Computed values

Formula & Case & Functional & Remark & Result \\
\hline
(-111)-oriented monoclinic ZrO$_{2}$ after surface hydroxylation (4.5 × 10¹⁴ OH/cm² in bridging sites) & N atom (bonded to N and C) of intact adsorbed benzotriazole, adsorbate coverage of 0.75 per nm² & PBEsol ΔSCF on r²SCAN+rVV10 geometries & its lab check passed, but had no case like this; at best metastable, as a reacted form is lower; a bond of the surface opens & BE(N 1s) relative to E$_{vac}$ of the surface prior to adsorption (single-line experimental calibration) 404.48 eV \\
fluorinated monoclinic HfO2(-111), with 18.3 F per nm² & N atom (bonded to 2 C and Hf, and to Hf of the surface) of intact adsorbed HfCp(NMe2)3, coverage 0.76 per nm² & HSE06 ΔSCF on r²SCAN+rVV10 geometries & its lab check passed, but had no case like this; the surface is metastable, as it has a lower form; a bond of the surface opens & BE(N 1s) relative to E$_{vac}$ of the surface prior to adsorption (single-line experimental calibration) 405.95 eV \\
bare (10-10) face of beta-Si$_{3}$N$_{4}$ & surface N atom (bonded to 3 Si, and to Hf of the adsorbate; level with the adsorbate-free surface's top heavy atom; one of 2 alike) beside intact adsorbed HfCl4, adsorbate coverage of 0.76 per nm² & r²SCAN ΔSCF on r²SCAN+rVV10 geometries & its lab check passed, but had no case like this; partly dissociated, with a bond stretched by over 18%; at best metastable, as a reacted form is lower & BE(N 1s) relative to E$_{vac}$ of the surface prior to adsorption (single-line experimental calibration) 404.47 eV; nitrogen 1s core-electron binding energy shift (ΔCEBE) from the same level in the substrate 0.96 eV; N 1s initial-state shift vs. the substrate line 1.11 eV; final-state contribution to the N 1s core-level shift relative to the substrate peak -0.15 eV \\
TiN(111) with a full NH adlayer extending the nitrogen sublattice & N atom (in C7H13N2Ti; bonded to 2 C and Ti; accepting an H bond from N) of the adsorbed product of the step N-Ti(C5H5)(NMe2)2* + NH3 → N-Ti(C5H5)(NH2)(NMe2)* + HNMe2 (earlier: TiCp(NMe2)3 binds at N-H and loses NMe2 as HNMe2), adsorbate coverage of 1.08 per nm² & r²SCAN ΔSCF on r²SCAN+rVV10 geometries & its lab check passed, but had no case like this; an idealized termination; the product may have lower forms; the hole is probably overscreened in this small cell & N 1s binding energy (referenced to the Fermi level, calibrated to one measured line) 398.45 eV; nitrogen 1s core-electron binding energy shift (ΔCEBE) from the same level in the substrate 1.23 eV; final-state contribution to the N 1s core-level shift relative to the substrate peak 1.22 eV \\
α-cristobalite SiO$_{2}$(101) surface with 2.4 OSi(CH3)3 and 2.4 OH groups per nm² & N atom (in a molecule with no bond to the surface; bonded to 2 C and W; one of 2 alike) of intact adsorbed W(NtBu)2(NMe2)2, adsorbate coverage of 0.61 per nm² & HSE06 ΔSCF on r²SCAN+rVV10 geometries & its lab check passed, but had no case like this; one of several forms of this termination & BE(N 1s) relative to E$_{vac}$ of the surface prior to adsorption (single-line experimental calibration) 402.49 eV \\
clean AlN(10-10) slab & surface N atom (bonded to 3 Al, and to Si of the adsorbate; 0.1 Å above the adsorbate-free surface's top heavy atom) beside the adsorbed product of the step SiH3(NiPr2) → SiH3* + NiPr2*, adsorbate coverage of 1.08 per nm² & PBEsol ΔSCF on r²SCAN+rVV10 geometries & its lab check passed, but had no case like this; the product may have lower forms & BE(N 1s) relative to E$_{vac}$ of the surface prior to adsorption (single-line experimental calibration) 402.31 eV; nitrogen 1s core-electron binding energy shift (ΔCEBE) from the same level in the substrate 0.95 eV \\